Simulation summary

Calculations on Mo2WS2Se2Te2 (P3m1) (P3m1 order with 8% unlike pairs) with LDA (remark: doubtful: it includes the strain energy of another functional's geometry) yield a ΔE relative to the P3m1 ordered structure (0% unlike pairs) of -1.301 meV/atom.